DFT results

Mg<sub>4</sub>PdGa (I422) by LDA (remark: doubtful: it includes the strain energy of another functional's geometry) → ΔH<sub>f</sub> -0.36 eV/atom